Computed values

## rhombohedral Ge2Si2C (R3m), -2% biaxial strain in the (0001) plane
DFT-PBEsol results
density of states within about 0.2 eV of the Fermi level: 0.206 states/eV per atom
mean in-plane stress, positive in tension: -3.452 GPa

## rhombohedral SnMgSb2 (R3m), on the lattice of MgSnBi2
DFT (LDA) results
remark: doubtful
density of states within about 0.2 eV of the Fermi level: 0.223 states/eV per atom

## tetragonal NiCoSi4 (P4/mmm), at 3 GPa
DFT (LDA) results
density of states within about 0.2 eV of the Fermi level: 0.176 states/eV per atom

## trigonal Sn2WS6 (P-3m1)
rev-vdW-DF2 results
density of states within about 0.2 eV of the Fermi level: 0.182 states/eV per atom